First-principles data

Formula, Symmetry, Case, Method, Remark, Energy of substitution [eV]
indium(III) antimonide, #156, "substitutional Ge on the Sb site (Ge_Sb), substitution level 1/18", HSE06, doubtful, 1.1
AgCuCdSiS4, #82, "substitutional Sb on the Cd site (Sb_Cd), substitution level 1/4", r2SCAN+rVV10, doubtful, 2.6
YInGeS4, P21, "Sc substituting for Y, 1 in 4", PET-OMat-S (machine-learned potential), -, 0.9
RbC2O2, #2, "substitutional As on the C site (As_C), substitution level 1/12", PBEsol, doubtful: it relaxed to a cell whose proportions differ from the given one's by over 8%, 1.9
ZnCrAlS4, Imma, "Pb substituting for Al, 1 in 4", r2SCAN, -, 3.4
TiPtNiZn, #119, "substitutional Hf on the Ti site (Hf_Ti), substitution level 1/8", HSE06, -, 0.0
ordered TiIrCoGa0.5Al0.5, #115, "substitutional Mg on the Ti site (Mg_Ti) (site 1 of 2), substitution level 1/8", SevenNet-l3i5 (machine-learned potential), -, 0.9
L10 AuCu, #123, "substitutional Sc on the Cu site (Sc_Cu), substitution level 1/16", r2SCAN, -, -1.7
Ti3Fe4P4, #71, "substitutional Mo on the Ti site (Mo_Ti) (6-fold site), substitution level 1/9", GAM, doubtful: it includes the strain energy of another functional's geometry, 0.8
cubic zirconium trialuminide, -, "substitutional vanadium on the Zr site, substitution level 1/8", r2SCAN, doubtful, 1.7
Y3Sc2InN6, #8, "substitutional P on the N site (P_N) (next to 2 In, 3 Sc and 1 Y), substitution level 1/12", PBEsol, -, 2.0
MgCuIn4, #140, "substitutional Au on the Cu site (Au_Cu), substitution level 1/4", SCAN+rVV10, doubtful: it includes the strain energy of another functional's geometry, -1.1
Ba2GeP2, #14, "substitutional Al on the Ge site (Al_Ge), substitution level 1/8", r2SCAN, -, -0.1
InGa5PAs5, Pm, "Cd substituting for Ga (site 4 of 5), 1 in 10", PET-OMat-S+D3(BJ) (machine-learned potential), -, 1.0
D022 NbPd3, I4/mmm, "V substituting for Pd (site 2 of 2), 1 in 27", r2SCAN+rVV10, -, 1.0
L12 TiRh3, -, "substitutional In on the Ti site (In_Ti), substitution level 1/8", optPBE-vdW, -, 2.0
Mg13Ag2, #2, "substitutional Cd on the Ag site (Cd_Ag), substitution level 1/6", PET-OMat-S (machine-learned potential), -, 0.2
ScNi2P2, #164, "substitutional Zr on the Sc site (Zr_Sc), substitution level 1/6", HSE06, -, -0.1
LiNbO3-type ZnGeO3, R3c, "As substituting for Ge, 1 in 8", PBEsol, -, 2.5
In5GaN6, #3, "substitutional Zn on the In site (Zn_In) (site 2 of 3), substitution level 1/10", HSE06, doubtful: it includes the strain energy of another functional's geometry, 1.9
Tl4ZrS4, #12, "substitutional Cs on the Tl site (Cs_Tl) (4-fold site), substitution level 1/12", vdW-DF3-opt1, doubtful: it includes the strain energy of another functional's geometry, -1.4
LaSc2Ga2, I4/mmm, "Zr substituting for Sc, 1 in 10", optB88-vdW, doubtful: it includes the strain energy of another functional's geometry, 0.3
Sn3PtS7Se, #8, "substitutional In on the Sn site (In_Sn) (next to 6 S), substitution level 1/6", PBEsol, doubtful, 0.8
C15 NbCo2, Fd-3m, "Pb substituting for Nb, 1 in 8", OFR2, -, 1.5